First-principles data

interstitially incorporated Co in amorphous Al2SiO5, charge state 0, averaged over the lowest-energy site in each cell; DFT-r2SCAN (remark: this method missed its lab check; a learned potential made the glass); nearest-neighbor distance of Co 1.88 Å